Calculations on BaBi$_{2}$Mg$_{2}$ (#164) ((0001) biaxial strain, ε = +3%) with PBE0 yield a theoretical smallest direct gap of 1.376 eV.
Calculations on GeN$_{2}$Sn (#46) ((010) biaxial strain, ε = +3%) with PBE0@PBE yield a theoretical smallest direct gap of 2.966 eV.